Simulation summary

When a free film of layered hexagonal (P63/mmc) GaN (bare, from bulk and surface energies alone) is calculated with r²SCAN+rVV10 (remark: this method missed its lab check; rough under about 2 nm), the thickness below which it is more stable than the wurtzite (P63mc) phase (at that phase's density) is 0.84 nm.